First-principles data

With HSE06, we obtain for substitutional vanadium on the Zr site in zircon-type ZrSiO4 a distance from the V atom to its nearest neighbour, O (charge +1) of 1.97 Å, a displacement of the V atom from the lattice site (charge +1) of 0.00 Å, a distance from the V atom to its nearest neighbour, O (charge 0) of 2.06 Å, a displacement of the V atom from the lattice site (charge 0) of 0.00 Å, a distance from the V atom to its nearest neighbour, O (charge -1) of 2.02 Å and a displacement of the V atom from the lattice site (charge -1) of 0.20 Å.
With r2SCAN, we obtain for substitutional vanadium on the Y site in YAG (yttrium aluminum garnet) (Ia-3d, #230) a distance from the V atom to its nearest neighbour, O (charge +2) of 1.92 Å, a displacement of the V atom from the lattice site (charge +2) of 0.53 Å, a distance from the V atom to its nearest neighbour, O (charge -1) of 2.16 Å and a displacement of the V atom from the lattice site (charge -1) of 0.43 Å.